Computed values

According to B3LYP-D4/C-PCM with 12 explicit outer waters, [MoCl$_{3}$(OH)(H$_{2}$O)$_{2}$] in water (octahedral coordination, spin triplet) has a ⟨d(Mo–Cl)⟩ of 2.416 Å, an average molybdenum–hydroxide bond distance of 1.877 Å, a mean molybdenum–oxygen distance for inner-sphere water ligands of 2.140 Å, a total number of HBs donated to the outer solvating waters of 5 and a H-bond count with outer waters (solute as acceptor) of 3.